First-principles data

the aqueous equilibrium [Rh(H2O)6]³⁺ + C6H5N3 ⇌ [Rh(C6H5N3)(H2O)5]³⁺ + H2O, ligand, in any protonation state: benzotriazole by ωB97M-V/SMD//B3LYP-D4 with no outer waters (remark: this method missed its lab check; the method's mean absolute error on like measurements is 9.3 log units) => log10 K_assoc at T = 25 °C 7.0, standard reaction Gibbs energy at 25 °C -39.9 kJ/mol
aqueous-phase reaction [Sn(NH₃)(H₂O)₄]²⁺ + NH₃ → [Sn(NH₃)₂(H₂O)₂]²⁺ + 2 H₂O by ωB97M-V/SMD//B3LYP-D4 with 12 explicit outer waters plus a DLPNO-CCSD(T) correction found without them (remark: the same calculation in ωB97M-V/SMD missed its lab check; the method's mean absolute error on like measurements is 2.3 log units) => log10 K_assoc at T = 25 °C 5.3
ligand-exchange reaction [Cu(H₂O)₄]⁺ + C₆H₁₈N₄ → [Cu(C₆H₁₈N₄)]⁺ + 4 H₂O in aqueous solution, ligand, in any protonation state: triethylenetetramine by PBE0-D3(BJ)/SMD//B3LYP-D4 with 12 explicit outer waters (remark: the same calculation in ωB97M-V/SMD missed its lab check; the method's mean absolute error on like measurements is 3.3 log units) => log10 K_assoc at T = 25 °C 15.3
[Ru(C₂H₈N₂)₂(H₂O)₂]3+ + C₂H₈N₂ = [Ru(C₂H₈N₂)₃]3+ + 2 H₂O (aqueous), ligand, in any protonation state: ethylenediamine by ωB97M-V/SMD//B3LYP-D4 with 12 explicit outer waters (remark: this method missed its lab check; the method's mean absolute error on like measurements is 2.5 log units; a structure keeps a stray imaginary mode) => log10 K_assoc at T = 25 °C 15.2, standard reaction Gibbs energy at 25 °C -86.8 kJ/mol
aqueous [Fe(C₆H₄O₂)₂(H₂O)₂]⁻ + C₆H₄O₂²⁻ ⇌ [Fe(C₆H₄O₂)₃]³⁻ + 2 H₂O, ligand, in any protonation state: catecholate by r2SCAN-D4/SMD//B3LYP-D4 with no outer waters (remark: the same calculation in ωB97M-V/SMD missed its lab check; the method's mean absolute error on like measurements is 10.1 log units) => log10 K_assoc at T = 25 °C 18.9
aqueous-phase reaction [Pd(C₂H₇NO)(H₂O)₂]²⁺ + C₂H₇NO → [Pd(C₂H₇NO)₂]²⁺ + 2 H₂O, ligand, in any protonation state: ethanolamine by DLPNO-CCSD(T)/CBS//B3LYP-D4 plus ωB97M-V/SMD solvation with no outer waters (remark: the same calculation in ωB97M-V/SMD missed its lab check; the method's mean absolute error on like measurements is 9.5 log units) => log10 K_assoc at T = 25 °C 16.5
[Ti(H₂O)₆]^3+ + C₂H₄NO₂^- <=> [Ti(C₂H₅NO₂)(OH)(H₂O)₄]^2+ + H₂O (aqueous), ligand, in any protonation state: glycinate by ωB97M-V/SMD//B3LYP-D4 with no outer waters (remark: this method missed its lab check; the method's mean absolute error on like measurements is 9.3 log units) => log10 K_assoc at T = 25 °C 22.0, standard reaction Gibbs energy at 25 °C -125.5 kJ/mol
complex formation step C₃H₄N₂ + [Bi(C₃H₄N₂)(H₂O)₇]³⁺ ⇌ [Bi(C₃H₄N₂)₂(H₂O)₆]³⁺ + H₂O in aqueous medium, ligand, in any protonation state: imidazole by PBE0-D3(BJ)/SMD//B3LYP-D4 with 12 explicit outer waters (remark: the same calculation in ωB97M-V/SMD missed its lab check; the method's mean absolute error on like measurements is 3.3 log units) => log10 K_assoc at T = 25 °C 3.1
the aqueous equilibrium [Co(H2O)6]²⁺ + C5HF6O2⁻ ⇌ [Co(C5HF6O2)(H2O)4]⁺ + 2 H2O, ligand, in any protonation state: hexafluoroacetylacetonate by ωB97M-V/SMD//B3LYP-D4 with no outer waters (remark: this method missed its lab check; the method's mean absolute error on like measurements is 9.3 log units) => log10 K_assoc at T = 25 °C 7.1, standard reaction Gibbs energy at 25 °C -40.5 kJ/mol
equilibrium [Ti(H₂O)₆]³⁺ + C₂H₄O₇P₂⁴⁻ ⇌ [Ti(C₂H₅O₇P₂)(OH)(H₂O)₃]⁻ + 2 H₂O in aqueous solution, ligand, in any protonation state: 1-hydroxyethane-1,1-diphosphonate by PBE0-D3(BJ)/SMD//B3LYP-D4 with 12 explicit outer waters (remark: the same calculation in ωB97M-V/SMD missed its lab check; the method's mean absolute error on like measurements is 3.3 log units) => log10 K_assoc at T = 25 °C 22.8
the aqueous equilibrium [Pb(H2O)6]²⁺ + C10H12N2O8⁴⁻ ⇌ [Pb(C10H12N2O8)]²⁻ + 6 H2O, ligand, in any protonation state: ethylenediaminetetraacetate by r2SCAN-D4/SMD//B3LYP-D4 with no outer waters (remark: the same calculation in ωB97M-V/SMD missed its lab check; the method's mean absolute error on like measurements is 10.1 log units) => log10 K_assoc at T = 25 °C 40.3
the aqueous equilibrium [Fe(H2O)6]³⁺ + C9H6NO⁻ ⇌ [Fe(C9H6NO)(H2O)4]²⁺ + 2 H2O, ligand, in any protonation state: 8-hydroxyquinolinate by ωB97M-V/SMD//B3LYP-D4 with no outer waters (remark: this method missed its lab check; the method's mean absolute error on like measurements is 9.3 log units; a ligand is largely a radical, so the oxidation state is only formal) => log10 K_assoc at T = 25 °C 30.0, standard reaction Gibbs energy at 25 °C -171.3 kJ/mol
aqueous complexation reaction Cd(CH₂N₅)(H₂O)₅⁺ + CH₂N₅⁻ = Cd(CH₂N₅)₂(H₂O)₄⁰ + H₂O, ligand, in any protonation state: 5-aminotetrazolate by ωB97M-V/SMD//B3LYP-D4 with 12 explicit outer waters (remark: this method missed its lab check; the method's mean absolute error on like measurements is 2.5 log units) => log10 K_assoc at T = 25 °C 0.4, standard reaction Gibbs energy at 25 °C -2.2 kJ/mol
[Fe(H₂O)₆]³⁺(aq) + C₄H₅NO₄²⁻(aq) ⇌ [Fe(C₄H₅NO₄)(H₂O)₃]⁺(aq) + 3 H₂O, ligand, in any protonation state: iminodiacetate by PBE0-D3(BJ)/SMD//B3LYP-D4 with 12 explicit outer waters (remark: the same calculation in ωB97M-V/SMD missed its lab check; the method's mean absolute error on like measurements is 3.3 log units; a structure keeps a stray imaginary mode) => log10 K_assoc at T = 25 °C 20.7
[Fe(H₂O)₆]3+ + C₆H₁₈N₄ = [Fe(C₆H₁₉N₄)(OH)(H₂O)₂]3+ + 3 H₂O (aqueous), ligand, in any protonation state: triethylenetetramine by ωB97M-V/SMD//B3LYP-D4 with 12 explicit outer waters (remark: this method missed its lab check; the method's mean absolute error on like measurements is 2.5 log units) => log10 K_assoc at T = 25 °C 21.0, standard reaction Gibbs energy at 25 °C -120.1 kJ/mol
reaction [Ba(H₂O)₉]²⁺ + HO₂⁻ ⇌ [Ba(HO₂)(H₂O)₈]⁺ + H₂O in aqueous solution, ligand, in any protonation state: peroxide by PBE0-D3(BJ)/SMD//B3LYP-D4 with no outer waters (remark: the same calculation in ωB97M-V/SMD missed its lab check; the method's mean absolute error on like measurements is 10.0 log units) => log10 K_assoc at T = 25 °C 5.7
the aqueous equilibrium [Co(NO3)(H2O)5]²⁺ + NO3⁻ ⇌ [Co(NO3)2(H2O)4]⁺ + H2O, ligand, in any protonation state: nitrate by r2SCAN-D4/SMD//B3LYP-D4 with 12 explicit outer waters (remark: the same calculation in ωB97M-V/SMD missed its lab check; the method's mean absolute error on like measurements is 2.9 log units) => log10 K_assoc at T = 25 °C 0.8
substitution of H₂O in [Pd(H₂O)₄]²⁺ by Br⁻ to give [PdBr(H₂O)₃]⁺ in water by r2SCAN-D4/SMD//B3LYP-D4 with no outer waters (remark: the same calculation in ωB97M-V/SMD missed its lab check; the method's mean absolute error on like measurements is 10.1 log units) => log10 K_assoc at T = 25 °C 17.4
substitution of H₂O in [Ba(H₂O)₉]²⁺ by Br⁻ to give [BaBr(H₂O)₈]⁺ in water by PBE0-D3(BJ)/SMD//B3LYP-D4 with 12 explicit outer waters (remark: the same calculation in ωB97M-V/SMD missed its lab check; the method's mean absolute error on like measurements is 3.3 log units) => log10 K_assoc at T = 25 °C 0.3
complex formation step C₃H₄N₂ + [Rh(H₂O)₆]³⁺ ⇌ [Rh(C₃H₄N₂)(H₂O)₅]³⁺ + H₂O in aqueous medium, ligand, in any protonation state: imidazole by ωB97M-V/SMD//B3LYP-D4 with 12 explicit outer waters plus a DLPNO-CCSD(T) correction found without them (remark: the same calculation in ωB97M-V/SMD missed its lab check; the method's mean absolute error on like measurements is 2.3 log units) => log10 K_assoc at T = 25 °C 13.3
complex formation step C₂H₃N₃ + [Bi(C₂H₃N₃)(H₂O)₇]³⁺ ⇌ [Bi(C₂H₃N₃)₂(H₂O)₆]³⁺ + H₂O in aqueous medium, ligand, in any protonation state: 1,2,4-triazole by PBE0-D3(BJ)/SMD//B3LYP-D4 with no outer waters (remark: the same calculation in ωB97M-V/SMD missed its lab check; the method's mean absolute error on like measurements is 10.0 log units) => log10 K_assoc at T = 25 °C 0.5
substitution of H₂O in [Pd(H₂O)₄]²⁺ by I⁻ to give [PdI(H₂O)₃]⁺ in water by ωB97M-V/SMD//B3LYP-D4 with 12 explicit outer waters plus a DLPNO-CCSD(T) correction found without them (remark: the same calculation in ωB97M-V/SMD missed its lab check; the method's mean absolute error on like measurements is 2.3 log units; a structure keeps a stray imaginary mode) => log10 K_assoc at T = 25 °C 10.4
complex formation step C₆H₅N₃ + [Fe(C₆H₅N₃)(H₂O)₅]³⁺ ⇌ [Fe(C₆H₅N₃)₂(H₂O)₄]³⁺ + H₂O in aqueous medium, ligand, in any protonation state: benzotriazole by r2SCAN-D4/SMD//B3LYP-D4 with 12 explicit outer waters (remark: the same calculation in ωB97M-V/SMD missed its lab check; the method's mean absolute error on like measurements is 2.9 log units) => log10 K_assoc at T = 25 °C 0.7
[Ce(H₂O)₈]^3+ + H₂PO₂^- <=> [Ce(H₂PO₂)(H₂O)₇]^2+ + H₂O (aqueous), ligand, in any protonation state: hypophosphite by PBE0-D3(BJ)/SMD//B3LYP-D4 with no outer waters (remark: the same calculation in ωB97M-V/SMD missed its lab check; the method's mean absolute error on like measurements is 10.0 log units) => log10 K_assoc at T = 25 °C 7.5